DFT-r2SCAN run on C1 Cr2 Si2 Tb1 (P4/mmm) finished: V/N = 14 Å^3/atom
r2SCAN+rVV10 with HSE06 band edges run on MgI2(0001)/RbErS2(0001) interface (remark: 4f levels left out) finished: valence-band offset (film minus the substrate) = -3.90 eV, conduction-band offset (film minus the substrate) = -2.92 eV